{"compound": "amorphous InGaZnO4 (cooled at 3 K/ps)", "system": "In atom (bonded to 6 O; 2.61 Å from the defect) at interstitial H (charge +1; as a hydroxyl; nearest metals Zn at 2.3 Å, Ga at 2.4 Å, Zn at 2.4 Å, In at 2.6 Å and Zn at 2.7 Å)", "method": "LAK on r2SCAN geometries", "remark": "such values missed their lab check, which had only other elements; a learned potential made the glass", "quadrupole coupling C_Q of ¹¹⁵In [MHz]": -86}
{"compound": "amorphous In-Ga-Zn oxide (In:Ga:Zn = 2:1:3)", "system": "In atom (bonded to 5 O; 2.67 Å from the defect) at an O vacancy holding two H (charge +2; as one H on metal and a hydroxyl; the missing O was bonded to 1 In and 2 Zn; nearest metals Zn at 1.9 Å, In at 2.2 Å, Zn at 2.4 Å, In at 3.1 Å and Zn at 3.6 Å)", "method": "LAK on r2SCAN geometries", "remark": "such values missed their lab check, which had only other elements; a learned potential made the glass", "quadrupole coupling C_Q of ¹¹⁵In [MHz]": 194}
{"compound": "amorphous In-Zn oxide (In:Zn = 1:3)", "system": "In atom (with a share of the trapped electrons; neighbours O at 2.20, 2.21, 2.23, 2.26 and 2.39 Å; nearest metal Zn at 2.88 Å; 1.75 Å from the defect) at an O vacancy (charge 0; the missing O was bonded to 2 In and 2 Zn; nearest metals In at 1.7 Å, Zn at 2.3 Å, In at 2.5 Å, Zn at 2.6 Å and Zn at 3.1 Å)", "method": "HSE06 on r2SCAN geometries", "remark": "such values missed their lab check, which had only other elements; a learned potential made the glass; it may ionize in a larger cell; includes a lasting rearrangement of the glass", "quadrupole coupling C_Q of ¹¹⁵In [MHz]": 199, "field-gradient asymmetry η": 0.72}
{"compound": "In-Ga-Zn oxide (amorphous, 2:1:2 metal atomic ratio)", "system": "In atom (bonded to 6 O; 3.86 Å from the defect) at an O vacancy holding one H (charge +1; as H on metal; the missing O was bonded to 3 In; nearest metals In at 2.1 Å, In at 2.1 Å, In at 2.6 Å, In at 3.3 Å and Zn at 3.5 Å)", "method": "LAK on r2SCAN geometries", "remark": "such values missed their lab check, which had only other elements; a learned potential made the glass", "quadrupole coupling C_Q of ¹¹⁵In [MHz]": -298}
{"compound": "In-Ga-Zn oxide (amorphous, 2:2:1 metal atomic ratio)", "system": "In atom (bonded to 6 O at 2.12 to 2.45 Å), pristine, quenched model 3", "method": "HSE06 on r2SCAN geometries", "remark": "such values missed their lab check, which had only other elements; a learned potential made the glass", "quadrupole coupling C_Q of ¹¹⁵In [MHz]": 236}
{"compound": "In-Ga-Zn oxide (amorphous, 3:1:2 metal atomic ratio)", "system": "In atom (bonded to 5 O; to 6 O without the defect; 2.65 Å from the defect) at an O vacancy (charge +2; the missing O was bonded to 1 In, 1 Ga and 2 Zn; nearest metals Zn at 2.3 Å, In at 2.7 Å, Zn at 2.7 Å, Ga at 2.9 Å and Ga at 3.3 Å)", "method": "r²SCAN", "remark": "such values missed their lab check, which had only other elements; a learned potential made the glass", "quadrupole coupling C_Q of ¹¹⁵In [MHz]": 223, "field-gradient asymmetry η": 0.27}
{"compound": "In-Ga-Zn oxide (amorphous, 10:1:1 metal atomic ratio)", "system": "In atom (with a share of the trapped electrons; neighbours O at 2.16, 2.22, 2.31 and 2.41 Å; nearest metal In at 3.19 Å; 1.85 Å from the defect) at an O vacancy (charge 0; the missing O was bonded to 3 In; nearest metals In at 1.9 Å, In at 2.0 Å, In at 2.3 Å, In at 3.5 Å and In at 3.8 Å)", "method": "HSE06 on r2SCAN geometries", "remark": "such values missed their lab check, which had only other elements; a learned potential made the glass; it may ionize in a larger cell; the sign means little, as η is near 1", "quadrupole coupling C_Q of ¹¹⁵In [MHz]": 112, "field-gradient asymmetry η": 0.94}
{"compound": "amorphous InGaO_x (In/Ga = 2/1)", "system": "In atom (neighbours O at 2.15, 2.16, 2.22, 2.33, 2.38 and 2.63 Å; H at 1.82 Å; nearest metal Ga at 3.12 Å; 1.82 Å from the defect) at an O vacancy holding one H (charge +1; as H on metal; the missing O was bonded to 2 In and 1 Ga; nearest metals In at 2.0 Å, In at 2.1 Å, Ga at 2.8 Å, In at 3.1 Å and Ga at 3.2 Å)", "method": "HSE06 on r2SCAN geometries", "remark": "such values missed their lab check, which had only other elements; a learned potential made the glass; includes a lasting rearrangement of the glass", "quadrupole coupling C_Q of ¹¹⁵In [MHz]": -263, "field-gradient asymmetry η": 0.69}
{"compound": "amorphous In-Ga-Zn oxide (In:Ga:Zn = 5:1:6)", "system": "In atom (neighbours O at 2.11, 2.13, 2.15 and 2.25 Å; H at 1.85 Å; nearest metal Ga at 3.20 Å; 1.65 Å from the defect) at an O vacancy holding one H (charge -1; as H on metal; the missing O was bonded to 4 In; nearest metals In at 1.7 Å, In at 2.2 Å, In at 2.3 Å, In at 2.6 Å and In at 3.7 Å)", "method": "LAK on r2SCAN geometries", "remark": "such values missed their lab check, which had only other elements; a learned potential made the glass; it may ionize in a larger cell; metals trap two of the electrons, and in HSE06 such forms are almost never as stable as charge +1", "quadrupole coupling C_Q of ¹¹⁵In [MHz]": 343, "field-gradient asymmetry η": 0.55}
{"compound": "amorphous InZnO_x (In/Zn = 1/2)", "system": "In atom (bonded to 4 O and 1 H; to 5 O without the defect; 1.93 Å from the defect) at an O vacancy holding two H (charge 0; as two H on metals; the missing O was bonded to 2 In and 2 Zn; nearest metals Zn at 1.9 Å, In at 2.1 Å, In at 2.2 Å, Zn at 3.0 Å and Zn at 3.3 Å)", "method": "HSE06 on r2SCAN geometries", "remark": "such values missed their lab check, which had only other elements; a learned potential made the glass", "quadrupole coupling C_Q of ¹¹⁵In [MHz]": 298}
{"compound": "am-In₂O₃", "system": "In atom (bonded to 6 O; 2.87 Å from the defect) at interstitial H (charge +1; as a hydroxyl; nearest metals In at 2.9 Å, In at 2.9 Å, In at 2.9 Å, In at 3.1 Å and In at 3.1 Å)", "method": "LAK on r2SCAN geometries", "remark": "such values missed their lab check, which had only other elements; a learned potential made the glass", "quadrupole coupling C_Q of ¹¹⁵In [MHz]": 230}
{"compound": "amorphous InZnO_x (In/Zn = 1/1)", "system": "In atom (bonded to 5 O; 2.36 Å from the defect) at an O vacancy (charge 0; the missing O was bonded to 4 In; nearest metals In at 1.9 Å, In at 2.1 Å, In at 2.2 Å, In at 2.4 Å and Zn at 3.5 Å)", "method": "LAK on r2SCAN geometries", "remark": "such values missed their lab check, which had only other elements; a learned potential made the glass; it may ionize in a larger cell", "quadrupole coupling C_Q of ¹¹⁵In [MHz]": 157}
{"compound": "In-Ga-Zn oxide (amorphous, 4:2:3 metal atomic ratio)", "system": "In atom (bonded to 5 O at 2.09 to 2.19 Å), pristine, quenched model 3", "method": "HSE06 on r2SCAN geometries", "remark": "such values missed their lab check, which had only other elements; a learned potential made the glass", "quadrupole coupling C_Q of ¹¹⁵In [MHz]": 128}
{"compound": "amorphous In-Ga oxide (In:Ga = 1:1)", "system": "In atom (neighbours O at 2.08, 2.13, 2.14, 2.17, 2.23 and 2.27 Å; nearest metal Ga at 2.98 Å; 3.66 Å from the defect) at an O vacancy (charge +2; the missing O was bonded to 2 In and 1 Ga; nearest metals In at 2.1 Å, In at 2.4 Å, Ga at 2.6 Å, Ga at 3.6 Å and In at 3.7 Å)", "method": "r²SCAN", "remark": "such values missed their lab check, which had only other elements; a learned potential made the glass; includes a lasting rearrangement of the glass", "quadrupole coupling C_Q of ¹¹⁵In [MHz]": -141, "field-gradient asymmetry η": 0.42}
{"compound": "In-Ga-Zn oxide (amorphous, 4:1:1 metal atomic ratio)", "system": "In atom (bonded to 6 O at 2.07 to 2.55 Å), pristine, quenched model 4", "method": "r2SCAN with semicore states", "remark": "such values missed their lab check, which had only other elements; a learned potential made the glass", "quadrupole coupling C_Q of ¹¹⁵In [MHz]": -197}
{"compound": "amorphous InGaO_x (In/Ga = 3/1)", "system": "In atom (bonded to 6 O; to 5 O without the defect; 3.86 Å from the defect) at interstitial H (charge -1; as H on metal; nearest metals Ga at 1.5 Å, In at 2.3 Å, In at 2.5 Å, In at 3.3 Å and Ga at 3.4 Å)", "method": "r²SCAN", "remark": "such values missed their lab check, which had only other elements; a learned potential made the glass; usually not the lowest form at this charge; includes a lasting rearrangement of the glass", "quadrupole coupling C_Q of ¹¹⁵In [MHz]": 246, "field-gradient asymmetry η": 0.61}